Simulation summary

We ran r2SCAN+rVV10 on MoO2Cl2 adsorbed on a full inhibitor layer of aniline (bound by aniline → C6H6N* + H*; 2.7 per nm²) on bare NiSi(010), in the setting Pnma, whose b is the shortest axis (1.13 nm² cell) (remark: the slab has a lower form) and found that its minimum interatomic distance between O of the adsorbed molecule and Ni of the substrate surface is 1.94 Å, its minimum interatomic distance between Mo of the adsorbed molecule and Si of the substrate surface is 2.58 Å, its minimum interatomic distance between O of the adsorbed molecule and Si of the substrate surface is 1.64 Å, its Δz of the precursor's Mo from the undisturbed layer's top heavy atom, positive above it is -2.4 Å and its net Bader charge of the adsorbed molecule is -1.80 e.